{"formula": "rhombohedral AuOCl", "sg": "R-3, rhombohedral", "case": "point defect P_O, 1 in every 12 substituted", "xc": "r²SCAN+D3(BJ)", "total spin magnetic moment of the cell [μB]": 1, "maximum site-projected spin moment [μB]": 0.311}
{"formula": "monoclinic Fe4Pt3CuNi", "sg": "Cm, monoclinic", "xc": "PBEsol", "theoretical density [g/cc]": 13.57, "mean NN distance [angstrom]": 2.558, "a-axis lattice constant [angstrom]": 8.378, "unit cell dimension b [angstrom]": 3.674, "lattice constant c [angstrom]": 7.847, "lattice parameter β (conventional cell) [°]": 109.5}
{"formula": "Pb4SnSe2Te3", "sg": "Cm", "xc": "PBEsol", "ΔHf [eV/atom]": -0.41}
{"formula": "orthorhombic TaIrSi", "sg": "Pnma, orthorhombic", "case": "point defect Hf_Ta, 1 in every 8 substituted", "xc": "r²SCAN", "D(E) averaged from about 0.4 eV below to about 0.4 eV above EF [states/eV per atom]": 0.313}
{"formula": "Ti6SnPb", "sg": "F4132", "xc": "PBEsol", "computed band gap [eV]": 0.00}
{"formula": "hexagonal Ti4SiC2Sb", "sg": "P-6m2, hexagonal", "case": "point defect V_C (q = 0), supercell size: 32 atoms, reference: pure elements", "xc": "MS-B86bl", "remark": "doubtful: it includes the strain energy of another functional's geometry", "formation energy [eV]": 2.76}
{"formula": "YFeGe2", "sg": "R-3m", "xc": "MACE-MPA-0 (machine-learned potential)", "remark": "not the ground state", "lowest zone-center optical phonon frequency (negative if imaginary) [cm-1]": 116.6}
{"formula": "tetragonal MoRh5Ga4 (110) surface", "sg": "P4/mmm, tetragonal", "case": "8.1 Å thick", "xc": "PET-OMAD-S (machine-learned potential)", "surface energy per unit area [J/m^2]": 1.69}